near-interfacial H_i defect in an a-Y<sub>2</sub>O<sub>3</sub>/a-SiO<sub>2</sub> stack, 3.9 Å into the amorphous SiO2 from interface 1, bonded to 1 O at charge +1, bonded to 1 Si at charge -1, Fermi level at the VBM of amorphous Y2O3, against H2 molecules | HSE06 (remark: one site in one model; its depth differs with its charge; not checked against measurements) | E<sub>f</sub> (q = -1) 4.53 eV
substitutional P at the Si site near the interface between SiO<sub>2</sub> and the polar faces of 4H-SiC, 2.3 Å into the amorphous SiO2 from interface 2, the C face, (000-1), of 4H-SiC against SiO2, at a site bonded to 1 C + 3 O, Fermi level at the VBM of 4H-SiC, against black P and Si | r²SCAN (remark: one site in one model; not checked against measurements) | E<sub>f</sub> (q = 0) 4.37 eV | E<sub>f</sub> (q = -1) 6.23 eV
adsorbed SiH<sub>2</sub>I on tetragonal WSi<sub>2</sub>(112) (Si termination, 6.4 Br/nm² preadsorbed), 1.24 nm² cell | r²SCAN+rVV10//rev-vdW-DF2 (remark: the same calculation in rev-vdW-DF2 missed its lab check on clean surfaces; the surface itself rearranges; the layer rearranges into a higher form than its reference, and a lower one may exist; the layer has a lower arrangement that the search missed) | formation energy relative to SiH<sub>4</sub>(g), HI(g) and H<sub>2</sub>(g) -0.39 eV
Ni(PF<sub>3</sub>) at Ni-terminated Ni<sub>2</sub>Si(100) (δ phase, b < a < c axis convention) precovered by 8.6 SiCl per nm², 1.05 nm² cell | r²SCAN+rVV10//rev-vdW-DF2 (remark: the same calculation in rev-vdW-DF2 missed its lab check on clean surfaces; the layer rearranges into a higher form than its reference, and a lower one may exist; the layer has a lower arrangement that the search missed) | energy of formation from Ni(s), HF(g), PH<sub>3</sub>(g) and H<sub>2</sub>(g) -1.70 eV | shift in adsorption energy vs. the clean surface (positive if weaker) 1.48 eV